DFT results

Calculations on CaNbS3 [Pm-3m] with HSE yield a near-Fermi-level density of states (DOS, window half-width ≈ 0.2 eV) of 0.229 states/eV per atom. Calculations on Sr2Zn3Al5 [P-4m2] with WC (remark: doubtful) yield a near-Fermi-level density of states (DOS, window half-width ≈ 0.2 eV) of 0.352 states/eV per atom. With r²SCAN, we obtain for MoPtPdCu [F-43m] a near-Fermi-level density of states (DOS, window half-width ≈ 0.2 eV) of 1.054 states/eV per atom and an average Fermi velocity of 2.389 10⁵ m/s. With r²SCAN, we obtain for Mo2NiPt [Pmm2] (under 2 GPa pressure) a near-Fermi-level density of states (DOS, window half-width ≈ 0.2 eV) of 0.761 states/eV per atom and an average Fermi velocity of 3.490 10⁵ m/s.